Calculated properties

According to r2SCAN+rVV10, the band of the N-C stretch of CH3 bonded to N (mixed with the C-C stretch of CH3 bonded to C; N-C stretch of CH2 bonded to C and N; 5 modes per cell) at the reacting site after the step Hf(NEtMe)4 → Hf(NEtMe)3* + NEtMe* on bare α-quartz SiO$_2$(0001) surface, dangling bonds closed by siloxane bridges (1.4 nm² supercell) (remark: the product may have lower forms) has an average interatomic distance in the bonds that stretch of 1.470 angstrom, an interatomic force constant along the bond axis, from the Cartesian Hessian of 18.2 eV/Å² and a contribution of the assigned motion to the band of 35 %.